Task: estimate the AM05 result for Mg4CrSTe4 (space group I-4, No. 82).
Answer: magnetic moment 0.40 μB/atom

Q: What does LDA (VWN) give for UPt2In (space group I4/mmm, No. 139)?
A: The magnetic moment is 0.00 μB/atom.

Q: What does r2SCAN+D3(BJ) give for W3VSe8 (space group P-6m2, No. 187) (-1.6% biaxial strain parallel to (10-10))?
A: The magnetic moment is 0.08 μB/atom.

Q: What does r2SCAN meta-GGA give for Co4Pd3Fe2 (space group C2/m)?
A: The magnetic moment is 1.63 μB/atom.

Task: estimate the r2SCAN+rVV10 result for BaCr2O5 (space group Pmmn, No. 59) (uniaxial strain ε = +4.5% along [001]).
Answer: magnetic moment 0.00 μB/atom

Task: estimate the AM05 result for AgMnO2 (space group P-1, No. 2).
Answer: magnetic moment 0.00 μB/atom

Q: What does r2SCAN meta-GGA give for PuGa2 (space group P6/mmm, No. 191) (under biaxial strain of +2.25% in the (11-20) plane, other dimensions fixed)?
A: The magnetic moment is 1.90 μB/atom.

Task: estimate the DFT (PBEsol) result for CoPd5 (space group Cmmm, No. 65) (pressurized to 2.5 GPa).
Answer: magnetic moment 0.62 μB/atom

Q: What does SCAN give for CrNbZn4 (space group F-43m)?
A: The magnetic moment is 0.17 μB/atom.

Task: estimate the v2-sregTM result for Mo2V2STe7 (space group P3m1).
Answer: magnetic moment 0.16 μB/atom

Q: What does r2SCAN-L give for CrO3 (chromium(VI) oxide) (space group Pm-3m, No. 221) (remark: not the ground state)?
A: The magnetic moment is 0.64 μB/atom.

Q: What does HSE06 hybrid DFT give for KCoF3 (potassium cobalt trifluoride) (space group P4/mmm, No. 123) (uniaxial strain ε = +1.5% along [001])?
A: The magnetic moment is 0.00 μB/atom.

Task: estimate the rev-vdW-DF2 result for NiTe2O6F2 (space group P-3, No. 147).
Answer: magnetic moment 0.18 μB/atom

Q: What does OFR2 give for Mn4GaGe3 (space group R3)?
A: The magnetic moment is 1.16 μB/atom.

Task: estimate the HSE06 hybrid DFT result for MnFe3Co3Pt (space group P4mm, No. 99) (-2% biaxial strain parallel to (001)) (remark: not the ground state).
Answer: magnetic moment 2.47 μB/atom

Task: estimate the HSE06 hybrid DFT result for MnHfF6 (space group Fm-3m, No. 225) (ferromagnetic alignment).
Answer: magnetic moment 0.62 μB/atom

Task: estimate the r2SCAN meta-GGA result for Fe5Pt4Ni (space group P4/mmm).
Answer: magnetic moment 1.77 μB/atom

Q: What does r2SCAN meta-GGA give for Ce2Cu2O2TeS (space group Imma)?
A: The magnetic moment is 0.25 μB/atom.

Q: What does TASK give for V4ZrS10 (space group P-3m1) (-3% biaxial strain in the (0001) plane)?
A: The magnetic moment is 0.27 μB/atom.

Task: estimate the r2SCAN meta-GGA result for CrCo4Ga3 (space group P4/mmm).
Answer: magnetic moment 0.49 μB/atom
Measurements on CoCr0.25Ga0.75 (alloy) find a saturation moment per atom of 0.35 μB (0 K, quenched, bulk magnetic measurements).

Q: What does mBEEF give for Co2Pt (space group Cmcm) (spins parallel)?
A: The magnetic moment is 1.38 μB/atom.

Q: What does DFT (PBEsol) give for PtNi4 (space group I4/m, No. 87) (under biaxial strain of +2.4% in the (001) plane, other dimensions fixed)?
A: The magnetic moment is 0.59 μB/atom.

Q: What does optPBE-vdW give for Mo2Cr3Fe (space group R-3m, No. 166) (at the lattice parameters of Nb2Cr3Fe)?
A: The magnetic moment is 0.17 μB/atom.

Q: What does r2SCAN meta-GGA give for MnPd3 (space group P6_3/mmc, No. 194)?
A: The magnetic moment is 1.26 μB/atom.